Computed values

With r2SCAN+rVV10, we obtain for Cu(100) (Fm-3m) with a Ru<sub>4</sub>Si<sub>3</sub>(001) (Pnma) overlayer, fit 3 a work of separation of 3.48 J/m², a shortest distance across of 2.39 Å and a contact potential of -0.0414 eV. With r2SCAN+rVV10, we obtain for P6/mmm TaB2(0001) on I-42m Cu2ZnSiTe4(103) a shortest distance across of 2.56 Å and an interface dipole of 0.0484 eV.